Simulation summary

According to r2SCAN, MgZnSeS (space group P3m1) has a ν of the strongest IR band of 226 cm^-1, a highest infrared intensity among the vibrational modes of 396 km/mol, an IR intensity summed over all modes of 1163 km/mol and a highest polar longitudinal optical phonon frequency of 396 cm^-1.
According to r2SCAN, low quartz (silicon dioxide) has a heat capacity per unit mass at constant volume and 298 K of 0.732 J g⁻¹ K⁻¹.
At the r2SCAN and r2SCAN+rVV10 level, BaMg2BiSb (space group P3m1) (remark: signs depend on the cell's orientation) shows a purely electronic Pockels coefficient r33 of 0.53 pm/V, a purely electronic Pockels coefficient r13 of 0.14 pm/V, a purely electronic Pockels coefficient r22 of 0.20 pm/V and a purely electronic Pockels coefficient r51 of 0.14 pm/V.
According to HSE06 with spin–orbit coupling, n-type carriers in LaCuS2 (space group P21/c) has a thermoelectric power (TEP) at 600 K with doping of 1e+18 per cubic centimetre of -554 uV/K, a thermoelectric power (TEP) at 600 K with doping of 1e+19 per cubic centimetre of -359 uV/K, a thermoelectric power (TEP) at 600 K with doping of 1e+20 per cubic centimetre of -190 uV/K and a thermoelectric power (TEP) at 600 K with doping of 1e+21 per cubic centimetre of -89 uV/K.
According to r2SCAN+U, CaCrB3O7 (space group Cmme) has an average Ca vibrational frequency ωav of 170 cm^-1, an average Cr vibrational frequency ωav of 340 cm^-1, an average B vibrational frequency ωav of 835 cm^-1 and an average O vibrational frequency ωav of 576 cm^-1.
At the r2SCAN level, alpha-gallium orthophosphate shows a mean on-site interatomic force constant (IFC) for Ga of 395 N/m, a mean on-site interatomic force constant (IFC) for P of 1039 N/m and a mean on-site interatomic force constant (IFC) for O of 386 N/m.
According to r2SCAN, CsMgH3 (space group R-3m) (at 300 K) has a lattice thermal conductivity along the a axis within a single 100 nm grain of 2.6 W m⁻¹ K⁻¹, a grain-interior phonon thermal conductivity parallel to b at 100 nm grain size of 2.6 W m⁻¹ K⁻¹ and a c-axis lattice thermal conductivity of a single 100 nm grain of 2.5 W m⁻¹ K⁻¹.
At the r2SCAN level, Li2GaAlSe4 (space group I-4) (300 K) shows a κ_lat (a axis) of 8.8 W m⁻¹ K⁻¹, a phonon thermal conductivity along b of 8.8 W m⁻¹ K⁻¹ and a lattice part of the thermal conductivity along c of 12 W m⁻¹ K⁻¹.
According to r2SCAN+rVV10 and r2SCAN, ZnIn2Te2Se2 (space group C2) has a Raman shift Δν̃ of the most intense peak of 118 cm^-1, a % of total integrated Raman intensity in the dominant peak of 40, an absolute Raman scattering efficiency of the strongest line of 9200 ×10⁻⁹ per cm per sr, a sum of the scattering efficiencies of all Raman lines of 23000 ×10⁻⁹ per cm per sr and an average electronic dielectric constant of 7.90.
At the r2SCAN with spin–orbit coupling level, electrons in SrTi2O5 (space group Cmcm) shows a thermoelectric power (TEP) at room temperature with doping of 1e+18 per cubic centimetre of -653 uV/K, a thermoelectric power (TEP) at room temperature with doping of 1e+19 per cubic centimetre of -455 uV/K, a thermoelectric power (TEP) at room temperature with doping of 1e+20 per cubic centimetre of -262 uV/K and a thermoelectric power (TEP) at room temperature with doping of 1e+21 per cubic centimetre of -84 uV/K.
At the r2SCAN+rVV10 and r2SCAN level, TiGeSe4 (space group Cmc21) (remark: signs depend on the cell's orientation) shows a piezoelectric strain constant d15 of 4.0 pC/N, a piezoelectric strain constant d24 of 7.9 pC/N, a piezoelectric strain constant d31 of -0.4 pC/N, a piezoelectric strain constant d32 of 2.7 pC/N and a piezoelectric strain constant d33 of 0.5 pC/N.
According to r2SCAN, Cs2Ba2(CO3)3 (space group I213) (remark: signs depend on the cell's orientation) has a purely electronic Pockels coefficient r41 of 0.14 pm/V.